Computed values

## ScZrPSe (R3m)
DFT-r2SCAN results
electrons per atom (filled shells, Sc 3d): 2.0
band centre from the Fermi level (filled shells, Sc 3d): -2.84 eV
electrons per atom (filled shells, Zr 4d): 3.1
band centre from the Fermi level (filled shells, Zr 4d): -3.42 eV
electrons per atom (filled shells, P 3p): 3.8
band centre from the Fermi level (filled shells, P 3p): -4.04 eV

## MnGaF5 (C2/c, monoclinic)
r²SCAN+U results
electrons per atom (filled shells, F 2p): 5.6
band centre from the valence band top (filled shells, F 2p): -4.16 eV

## double perovskite Ca2MgIrO6
DFT-r2SCAN results
electrons per atom (filled shells, Ir 5d): 6.0
band centre from the valence band top (filled shells, Ir 5d): -5.28 eV
electrons per atom (filled shells, O 2p): 5.1
band centre from the valence band top (filled shells, O 2p): -2.95 eV

## YMgRh2 (Fm-3m)
DFT-r2SCAN results
electrons per atom (filled shells, Y 4d): 2.2
band centre from the Fermi level (filled shells, Y 4d): -2.53 eV
electrons per atom (filled shells, Rh 4d): 8.6
band centre from the Fermi level (filled shells, Rh 4d): -2.02 eV

## Y3AsO6 (Cmc21, orthorhombic)
DFT-r2SCAN results
electrons per atom (filled shells, Y 4d): 1.2
band centre from the valence band top (filled shells, Y 4d): -3.27 eV
electrons per atom (filled shells, As 4s): 1.3
band centre from the valence band top (filled shells, As 4s): -7.36 eV
electrons per atom (filled shells, As 4p): 1.7
band centre from the valence band top (filled shells, As 4p): -4.56 eV

## C2H8NO3P (P212121, orthorhombic)
r²SCAN+rVV10 results
electrons per atom (filled shells, O 2p): 5.0
band centre from the valence band top (filled shells, O 2p): -2.26 eV
electrons per atom (filled shells, N 2p): 4.0
band centre from the valence band top (filled shells, N 2p): -6.24 eV

## Zr6CuGa2 (P-62m)
DFT-r2SCAN results
electrons per atom (filled shells, Zr 4d): 3.0
band centre from the Fermi level (filled shells, Zr 4d): -1.38 eV
electrons per atom (filled shells, Cu 3d): 9.5
band centre from the Fermi level (filled shells, Cu 3d): -3.91 eV
electrons per atom (filled shells, Ga 4s): 1.2
band centre from the Fermi level (filled shells, Ga 4s): -6.38 eV

## ZrFePt2 (I4/mmm, tetragonal)
DFT-r2SCAN results
electrons per atom (filled shells, Zr 4d): 3.1
band centre from the Fermi level (filled shells, Zr 4d): -3.13 eV
electrons per atom (filled shells, Fe 3d): 6.6
band centre from the Fermi level (filled shells, Fe 3d): -2.88 eV
electrons per atom (filled shells, Pt 5d): 8.9
band centre from the Fermi level (filled shells, Pt 5d): -3.92 eV

## La2Rh3ZnAs4 (P-4m2, tetragonal)
DFT-r2SCAN results
electrons per atom (filled shells, La 5d): 2.2
band centre from the Fermi level (filled shells, La 5d): -2.85 eV
electrons per atom (filled shells, La 4f): 0.2
band centre from the Fermi level (filled shells, La 4f): -1.82 eV
electrons per atom (filled shells, Rh 4d): 8.3
band centre from the Fermi level (filled shells, Rh 4d): -2.74 eV

## C12H8Cl2CoN4 (Fdd2)
r²SCAN+rVV10 results
electrons per atom (filled shells, H 1s): 0.6
band centre from the valence band top (filled shells, H 1s): -6.63 eV
electrons per atom (filled shells, Cl 3p): 5.6
band centre from the valence band top (filled shells, Cl 3p): -2.50 eV

## TlAg3HfS4 (P-43m, cubic)
r²SCAN+rVV10 results
electrons per atom (filled shells, S 3p): 4.7
band centre from the valence band top (filled shells, S 3p): -2.74 eV

## γ-sodium tetrafluoroberyllate
DFT-r2SCAN results
electrons per atom (filled shells, F 2p): 5.7
band centre from the valence band top (filled shells, F 2p): -1.19 eV

## La3Rh4Ge4 (I-43m, cubic)
DFT-r2SCAN results
electrons per atom (filled shells, La 5d): 2.1
band centre from the Fermi level (filled shells, La 5d): -2.72 eV
electrons per atom (filled shells, La 4f): 0.2
band centre from the Fermi level (filled shells, La 4f): -2.09 eV
electrons per atom (filled shells, Rh 4d): 8.3
band centre from the Fermi level (filled shells, Rh 4d): -3.13 eV

## Na3Li2NpO6 (C2/m, monoclinic)
DFT-r2SCAN results
electrons per atom (filled shells, Np 6d): 1.8
band centre from the valence band top (filled shells, Np 6d): -3.22 eV
electrons per atom (filled shells, Np 5f): 3.5
band centre from the valence band top (filled shells, Np 5f): -1.87 eV
electrons per atom (filled shells, O 2p): 4.8
band centre from the valence band top (filled shells, O 2p): -1.80 eV

## Zr2TeSe2 (C2/c)
DFT-r2SCAN results
electrons per atom (filled shells, Se 4p): 4.5
band centre from the Fermi level (filled shells, Se 4p): -4.29 eV

## KEuMnO3 (Cmcm, orthorhombic)
r²SCAN+U results
electrons per atom (filled shells, Mn 3d): 5.2
band centre from the valence band top (filled shells, Mn 3d): -3.18 eV
electrons per atom (filled shells, O 2p): 5.0
band centre from the valence band top (filled shells, O 2p): -3.13 eV

## MgIrCuGa (F-43m, cubic)
DFT-r2SCAN results
electrons per atom (filled shells, Ga 4p): 2.8
band centre from the Fermi level (filled shells, Ga 4p): -4.20 eV

## Ni7GaAs2Te2 (I4/mmm, tetragonal)
DFT-r2SCAN results
electrons per atom (filled shells, As 4s): 1.7
band centre from the Fermi level (filled shells, As 4s): -11.54 eV
electrons per atom (filled shells, As 4p): 3.7
band centre from the Fermi level (filled shells, As 4p): -3.83 eV
electrons per atom (filled shells, Te 5s): 1.9
band centre from the Fermi level (filled shells, Te 5s): -12.03 eV

## Cr3Ga (Pm-3n)
DFT-r2SCAN results
electrons per atom (filled shells, Cr 3d): 5.0
band centre from the Fermi level (filled shells, Cr 3d): -2.52 eV
electrons per atom (filled shells, Ga 4s): 1.2
band centre from the Fermi level (filled shells, Ga 4s): -7.63 eV
electrons per atom (filled shells, Ga 4p): 2.7
band centre from the Fermi level (filled shells, Ga 4p): -3.45 eV

## lanthanum cobalt oxyphosphide (P4/nmm, tetragonal)
DFT-r2SCAN results
electrons per atom (filled shells, La 5d): 1.4
band centre from the Fermi level (filled shells, La 5d): -4.15 eV
electrons per atom (filled shells, La 4f): 0.2
band centre from the Fermi level (filled shells, La 4f): -3.27 eV
electrons per atom (filled shells, Co 3d): 8.0
band centre from the Fermi level (filled shells, Co 3d): -2.19 eV

## LiBiMgBr6 (P-31c)
r²SCAN+rVV10 results
electrons per atom (filled shells, Bi 6s): 2.0
band centre from the valence band top (filled shells, Bi 6s): -9.25 eV
electrons per atom (filled shells, Bi 6p): 2.0
electrons per atom (filled shells, Br 4p): 5.5
band centre from the valence band top (filled shells, Br 4p): -1.55 eV

## Hf2MoC3 (P-3m1, trigonal)
DFT-r2SCAN results
electrons per atom (filled shells, Hf 5d): 2.8
electrons per atom (filled shells, Mo 4d): 4.8
electrons per atom (filled shells, C 2p): 3.3
band centre from the Fermi level (filled shells, C 2p): -3.91 eV

## Ac3NiGa2O9 (P-3m1, trigonal)
r²SCAN+U results
electrons per atom (filled shells, Ac 6d): 1.0
band centre from the Fermi level (filled shells, Ac 6d): -3.14 eV
electrons per atom (filled shells, Ac 5f): 0.4
band centre from the Fermi level (filled shells, Ac 5f): -2.86 eV
electrons per atom (filled shells, O 2p): 4.8
band centre from the Fermi level (filled shells, O 2p): -2.70 eV

## BaPtSeO6 (P312, trigonal)
DFT-r2SCAN results
electrons per atom (filled shells, O 2p): 4.8
band centre from the valence band top (filled shells, O 2p): -3.31 eV